First-principles data

| compound | symmetry | case | theory | remark | Pd-105 hyperfine principal value with the smallest modulus [MHz] | middle principal ¹⁰⁵Pd hyperfine interaction constant by absolute value [MHz] | palladium-105 principal hyperfine constant largest in magnitude [MHz] | A_iso core-polarization term for ¹⁰⁵Pd [MHz] |
|---|---|---|---|---|---|---|---|---|
| wurtzite AlN | P63mc | Pd on Al's site, charge -1, spin 1, about Cs symmetry, nucleus: Pd with 4 N at 2.13 to 2.16 Å, part of the defect and with the most spin | HSE06 | transition-metal guests' couplings missed their lab check; the orbital term is left out, and may be large | 47.1 | 76.8 | 83.0 | 18.8 |